DFT (r2SCAN) gives tetragonal CaFe2Si2 (I4/mmm, #139) a Vzz at the Ca nucleus of -1.22 ×10²¹ V/m², an asymmetry parameter of the electric field gradient at Ca of 0.24, a Ca quadrupolar coupling constant CQ (absolute value) of 1.20 MHz, a position of the highest-frequency peak in the calcium NQR spectrum of 0.256 MHz, a Vzz at the Fe nucleus of -1.59 ×10²¹ V/m² and an asymmetry parameter of the electric field gradient at Fe of 0.24.
r²SCAN+rVV10 predicts that rhombohedral Y8Bi3Te4Se (R-3m, #166) has a Vzz at the Bi nucleus of -4.15 ×10²¹ V/m², an asymmetry parameter of the electric field gradient at Bi of 0.08, a Bi quadrupolar coupling constant CQ (absolute value) of 42.3 MHz, a position of the highest-frequency peak in the bismuth NQR spectrum of 7.05 MHz, a Vzz at the Se nucleus of 1.27 ×10²¹ V/m² and an asymmetry parameter of the electric field gradient at Se of 0.00.
DFT (r2SCAN) gives MoNi12Sn3 (P4/mmm) a Vzz at the Mo nucleus of 4.47 ×10²¹ V/m², an asymmetry parameter of the electric field gradient at Mo of 0.00, a Mo quadrupolar coupling constant CQ (absolute value) of 2.38 MHz and a position of the highest-frequency peak in the molybdenum NQR spectrum of 0.714 MHz.
DFT (r2SCAN) predicts that rhombohedral SrNi2RhGa4 (R-3m, #166) has a Vzz at the Sr nucleus of 0.02 ×10²¹ V/m², a Vzz at the Ni nucleus of -0.81 ×10²¹ V/m², an asymmetry parameter of the electric field gradient at Ni of 0.00, a Ni quadrupolar coupling constant CQ (absolute value) of 3.16 MHz, a position of the highest-frequency peak in the nickel NQR spectrum of 1.58 MHz and a Vzz at the Rh nucleus of -1.33 ×10²¹ V/m².
DFT (r2SCAN) predicts that Mg8Au3Bi2 (Cmmm) has a Vzz at the Bi nucleus of 26.2 ×10²¹ V/m², an asymmetry parameter of the electric field gradient at Bi of 0.05, a Bi quadrupolar coupling constant CQ (absolute value) of 267 MHz and a position of the highest-frequency peak in the bismuth NQR spectrum of 44.6 MHz.
DFT (r2SCAN) gives monoclinic NiV2Se4 (C2/m, #12) a Vzz at the Ni nucleus of 0.71 ×10²¹ V/m², an asymmetry parameter of the electric field gradient at Ni of 0.91, a Ni quadrupolar coupling constant CQ (absolute value) of 2.79 MHz, a position of the highest-frequency peak in the nickel NQR spectrum of 1.57 MHz, a Vzz at the V nucleus of 2.13 ×10²¹ V/m² and an asymmetry parameter of the electric field gradient at V of 0.01.
DFT (r2SCAN) predicts that orthorhombic Hf4CN (Imma, #74) has a Vzz at the C nucleus of -0.76 ×10²¹ V/m², an asymmetry parameter of the electric field gradient at C of 0.02, a Vzz at the N nucleus of -0.91 ×10²¹ V/m², an asymmetry parameter of the electric field gradient at N of 0.03, a N quadrupolar coupling constant CQ (absolute value) of 0.448 MHz and a position of the highest-frequency peak in the nitrogen NQR spectrum of 0.339 MHz.
DFT (r2SCAN) predicts that orthorhombic SrNiZrS3 (Cmcm, #63) has a Vzz at the Sr nucleus of 2.24 ×10²¹ V/m², an asymmetry parameter of the electric field gradient at Sr of 0.65, a Sr quadrupolar coupling constant CQ (absolute value) of 16.6 MHz, a position of the highest-frequency peak in the strontium NQR spectrum of 2.66 MHz, a Vzz at the Ni nucleus of 1.55 ×10²¹ V/m² and an asymmetry parameter of the electric field gradient at Ni of 0.90.
r²SCAN+rVV10 gives triclinic C13H12Br2N2OZn (P-1, #2) a Vzz at the Zn nucleus of 4.09 ×10²¹ V/m², an asymmetry parameter of the electric field gradient at Zn of 0.49, a Zn quadrupolar coupling constant CQ (absolute value) of 12.1 MHz, a position of the highest-frequency peak in the zinc NQR spectrum of 3.48 MHz, a Vzz at the O nucleus of 24.0 ×10²¹ V/m² and an asymmetry parameter of the electric field gradient at O of 0.38.
r²SCAN+rVV10 gives orthorhombic Tl5AsS4Cl2 (Amm2, #38) a Vzz at the As nucleus of -1.42 ×10²¹ V/m², an asymmetry parameter of the electric field gradient at As of 0.77, an As quadrupolar coupling constant CQ (absolute value) of 10.7 MHz, a position of the highest-frequency peak in the arsenic NQR spectrum of 5.85 MHz, a Vzz at the Cl nucleus of -3.37 ×10²¹ V/m² and an asymmetry parameter of the electric field gradient at Cl of 0.07.
DFT (r2SCAN) predicts that cubic Sc3Al3C (Fd-3m, #227) has a Vzz at the Sc nucleus of -6.02 ×10²¹ V/m², an asymmetry parameter of the electric field gradient at Sc of 0.11, a Sc quadrupolar coupling constant CQ (absolute value) of 32.0 MHz, a position of the highest-frequency peak in the scandium NQR spectrum of 6.85 MHz, a Vzz at the C nucleus of 0.19 ×10²¹ V/m² and an asymmetry parameter of the electric field gradient at C of 0.00.
DFT (r2SCAN) gives tetragonal AgAl3As2Se2 (P-4m2, #115) a Vzz at the Se nucleus of -16.4 ×10²¹ V/m² and an asymmetry parameter of the electric field gradient at Se of 0.57.